We ran r2SCAN ΔSCF on a Zn atom (neighbours O at 1.92, 2.08, 2.11, 2.12 and 2.17 Å; nearest metal Ga at 2.90 Å; 2.27 Å from the defect) at interstitial H (charge +1; as a hydroxyl; nearest metals Zn at 2.3 Å, Zn at 2.4 Å, In at 2.5 Å, Ga at 2.7 Å and Ga at 3.4 Å) in low-density amorphous InGaZnO4 (5.53 g/cm³) (remark: not checked against measurements; a learned potential made the glass; without the cell's charged background, about 0.2 eV higher per unit of positive charge) and found that its core-level Zn 2p binding-energy shift (relative to its element's mean in the defect-free film) is 0.19 eV.